{"compound": "Mg1 S1 Se2 Zn2", "space_group": "Imm2, orthorhombic", "system": "(100) surface, 9.9 Å film", "method": "GGA-PBEsol", "E_vac − E_VBM [eV]": 5.8}
{"compound": "Pb3 S1 Se1 Te1", "space_group": "C2/m, monoclinic", "system": "(100) surface, 6.5 Å film", "method": "r²SCAN", "E_vac − E_VBM [eV]": 4.4}
{"compound": "Be1 Te2 Zn1", "system": "slab cut parallel to the (010) plane, about 8 Å thick ({11-20} on the underlying hexagonal axes)", "method": "r²SCAN", "E_vac − E_VBM [eV]": 5.7}
{"compound": "Ag1 Ga1 Mg2 Se4", "space_group": "I-42m, tetragonal", "system": "(100) surface, 8.9 Å film", "method": "mBEEF", "E_vac − E_VBM [eV]": 6.3}
{"compound": "ordered Cs0.2Rb0.8Br", "space_group": "Immm, orthorhombic", "system": "(001) surface, 12.2 Å film", "method": "SCAN+rVV10", "E_vac − E_VBM [eV]": 5.6}
{"compound": "LiYPo2", "space_group": "R-3m", "system": "(11-20) surface, 13.1 Å film", "method": "GGA-PBEsol", "E_vac − E_VBM [eV]": 4.6}
{"compound": "Mg1 O6 Sc2 Sn1", "system": "slab cut parallel to the (10-10) plane, about 9 Å thick (on the ordered crystal's own axes), with In for the outermost Sc", "method": "r²SCAN", "E_vac − E_VBM [eV]": 6.0}
{"compound": "Cu1 K2 Se4 V1", "space_group": "Fddd, orthorhombic", "system": "(100) surface, 4.2 Å film", "method": "r2SCAN+rVV10", "E_vac − E_VBM [eV]": 4.2}
{"compound": "Cl1 Hg1 Te1", "space_group": "P-1, triclinic", "system": "2D sheet, 4 layers", "method": "mBEEF", "E_vac − E_VBM [eV]": 5.7}
{"compound": "HgZn2S3", "system": "(11-20) film, about 8 Å thick (on the ordered crystal's own axes)", "method": "r²SCAN", "E_vac − E_VBM [eV]": 6.1}
{"compound": "LaVO4", "space_group": "I41/a", "system": "(001) surface, 8.9 Å film", "method": "WC", "E_vac − E_VBM [eV]": 6.6}
{"compound": "Au1 Li1 P2", "space_group": "C2/m, monoclinic", "system": "(010) surface, 4.8 Å film", "method": "r²SCAN", "E_vac − E_VBM [eV]": 4.7}